DFT results

| crystal | space group | functional | result |
|---|---|---|---|
| Sr6Bi3As | P2_1/c, No. 14 | r2SCAN+rVV10 | effective mass of electrons at an angle of 9° to the crystallographic c axis 0.13 mₑ; electron effective mass m_e* along the b direction 0.14 mₑ; effective mass of conduction electrons along a direction inclined 9° to the reciprocal lattice vector a* 0.15 mₑ |
| Sr2MgSb2 | Cmc2_1, No. 36 | r2SCAN+rVV10 | electron effective mass along a 0.15 mₑ; c-axis electron effective mass 0.71 mₑ; electron effective mass m_e* along the b direction 0.79 mₑ |
| C6H6O3 | P-1, No. 2 | r2SCAN+rVV10 | effective mass of conduction electrons along a direction inclined 21° to the reciprocal lattice vector a* 1.6 mₑ; conduction-band effective mass at 17° to the b direction 5.6 mₑ; electron effective mass m_e* at 8° from the (001) normal 22 mₑ |
| AgMn2InTe4 | I-42m | r2SCAN+rVV10 | electron eff. mass (ab plane) 1.0 mₑ; c-axis electron effective mass 0.51 mₑ |
| RaLa2PtO5 | P4/mbm, No. 127 | r²SCAN | electron eff. mass (ab plane) 0.67 mₑ; c-axis electron effective mass 1.5 mₑ |
| NaNpMo2O8 | I-4 | r²SCAN | electron eff. mass (ab plane) 1.4 mₑ |
| Na3Sr2NpS6 | C2/m, No. 12 | r2SCAN+rVV10 | electron effective mass along a 2.4 mₑ |
| Ac(SeO4)Cl | C2/m, No. 12 | r²SCAN | electron effective mass m_e* along the b direction 0.56 mₑ; electron effective mass m_e* at 22° from the (001) normal 0.99 mₑ; electron effective mass along a direction 8° from [10−1] 1.5 mₑ |
| PdP2S6 | C2, No. 5 | r2SCAN+rVV10 | electron effective mass along a direction 4° from [100] 0.55 mₑ; electron effective mass m_e* along the b direction 1.1 mₑ; electron effective mass m_e* at 4° from the (001) normal 1.4 mₑ |
| K2NaLiO2 | Ibam, No. 72 | r²SCAN | electron effective mass along a 0.42 mₑ; electron effective mass m_e* along the b direction 0.46 mₑ; c-axis electron effective mass 0.48 mₑ |
| BaTiTeO6 | P312, No. 149 | r²SCAN | electron eff. mass (ab plane) 0.69 mₑ; c-axis electron effective mass 3.8 mₑ |
| In2NpBr4F2 | C2/m, No. 12 | r2SCAN+rVV10 | electron effective mass m_e* along the b direction 6.9 mₑ; [10−1]-direction electron mass 28 mₑ |
| Cr2Ti3V(PO4)6 | P1 | r2SCAN+U | electron effective mass along a direction 19° from [100] 22 mₑ; conduction-band effective mass 16° off the ac-plane normal 47 mₑ |
| Rb3LaDy2Te6 | C2/m, No. 12 | r2SCAN+rVV10 | electron effective mass m_e* along the b direction 0.47 mₑ; electron effective mass along a direction 2° from [100] 0.48 mₑ; electron effective mass m_e* at 2° from the (001) normal 0.71 mₑ |
| C5H6AgClN2O4 | P-1, No. 2 | r2SCAN+rVV10 | electron effective mass along a direction 7° from [100] 1.5 mₑ; electron effective mass along a direction 15° from [111] 11 mₑ; electron effective mass along a direction 11° from [01−1] 44 mₑ |
| Na2BaSnTe4 | I-42m, No. 121 | r2SCAN+rVV10 | electron eff. mass (ab plane) 0.39 mₑ; c-axis electron effective mass 0.33 mₑ |
| FeSb2O4 | P42/m | r2SCAN+U | electron eff. mass (ab plane) 3.8 mₑ; c-axis electron effective mass 0.98 mₑ |
| K2Li12Te7 | P-3, No. 147 | r²SCAN | electron eff. mass (ab plane) 1.3 mₑ; c-axis electron effective mass 0.63 mₑ |
| RbSb(AsO4)2 | R-3 | r²SCAN | electron eff. mass (ab plane) 0.54 mₑ; c-axis electron effective mass 0.96 mₑ |
| Tl3Mn2SnF9 | P-3m1, No. 164 | r2SCAN+U | electron eff. mass (ab plane) 1.0 mₑ; c-axis electron effective mass 0.74 mₑ |
| BaPdWO6 | P312 | r²SCAN | electron eff. mass (ab plane) 2.1 mₑ; c-axis electron effective mass 28 mₑ |
| RbKCl2 | R-3m, No. 166 | r2SCAN+rVV10 | electron eff. mass (ab plane) 0.44 mₑ; c-axis electron effective mass 0.45 mₑ |
| Cs2H2Te | C2/c, No. 15 | r2SCAN+rVV10 | electron effective mass m_e* along the b direction 0.55 mₑ; electron effective mass along a direction 2° from [101] 0.58 mₑ; electron effective mass along a direction 3° from [10−1] 0.70 mₑ |
| CsZrF5 | P4/mmm, No. 123 | r²SCAN | c-axis electron effective mass 1.1 mₑ |